DFT results

compound; system; method; remark; work function shift relative to the uncoated surface [eV]
bare Ir(111); ordered monolayer of the thiol C11H24OS (R-SH → RS* + ½ H2, R = 11-hydroxyundecyl), 5.24 molecules per nm², 1 per cell; r²SCAN+rVV10 on rev-vdW-DF2 geometries; "this kind of calculation missed its lab check; such changes were mostly too negative"; -2.11